Calculated properties

Calculations on H⁻ production by DEA to gas-phase Si2H6 with Si2H5 as the neutral fragment with r2SCAN-D4//ωB97X-D3(BJ) (remark: not checked against measurements) yield a thermodynamic threshold (T = 0 K) of 2.91 eV.

With RPBE-D3//r2SCAN+rVV10, we obtain for aniline adsorbed on bare amorphous InGaZnO4 (coverage 0.86 per nm², intact) (remark: not checked against measurements; one small patch, and a learned potential made the glass) an adsorption energy, defined as E(adsorbate/surface) − E(surface) − E(free adsorbate) of -1.80 eV.

Calculations on shear displacement of 1/2[1-10] across the (111) slip plane in PtAl2 [Fm-3m, cubic] (between atomic planes 0.85 Å apart, between its closer planes) with LDA on r2SCAN geometries (remark: not checked against measurements) yield a γus (normal relaxation only) of 2355 mJ/m².

Calculations on fcc Cu(111) with a thin Ta capping layer prepared by melt-quenching (layer of 26 atoms per nm², mean of 2 samples, 89 Å² surface cell) with r2SCAN (remark: a learned potential made the layer) yield an avg. Cu-Ta bond length, deposit–substrate of 2.84 Å.